{"formula": "4H-zinc sulphide", "xc": "MACE-MPA-0+D3(BJ) (machine-learned potential)", "relative energy vs. the P3m1 polymorph [meV/atom]": 1.86}
{"formula": "PbZnO2", "sg": "P4/nmm", "case": "(001) biaxial strain, ε = +3%", "xc": "GGA-PBEsol", "remark": "doubtful: the gap is so narrow that the bands may be inverted", "hole effective mass (harmonic mean over directions) [mₑ]": 0.769}
{"formula": "Ta2VCN2", "sg": "P3m1", "xc": "GGA-PBEsol", "average volume per atom [A^3/atom]": 10.2}
{"formula": "InGaPBi", "sg": "Pmm2", "xc": "MACE-MPA-0 (machine-learned potential)", "remark": "doubtful: it relaxed to a cell whose proportions differ from the given one's by over 8%", "average volume per atom [A^3/atom]": 29.2}